Simulation summary

Positive charge carriers (holes) in alpha-Li3N was studied in HSE06 + spin-orbit coupling, where its thermoelectric power at room temperature and a carrier density of 1e+18 cm⁻³ equals 618 μV/K, its thermoelectric power at room temperature and a carrier density of 1e+19 cm⁻³ equals 421 μV/K, its thermoelectric power at room temperature and a carrier density of 1e+20 cm⁻³ equals 230 μV/K and its thermoelectric power at room temperature and a carrier density of 1e+21 cm⁻³ equals 82 μV/K.
Within HSE06 + spin-orbit coupling, holes in ScSe2 (C2/m) is found to have a thermoelectric power at room temperature and a carrier density of 1e+18 cm⁻³ of 595 μV/K, a thermoelectric power at room temperature and a carrier density of 1e+19 cm⁻³ of 397 μV/K, a thermoelectric power at room temperature and a carrier density of 1e+20 cm⁻³ of 206 μV/K and a thermoelectric power at room temperature and a carrier density of 1e+21 cm⁻³ of 79 μV/K.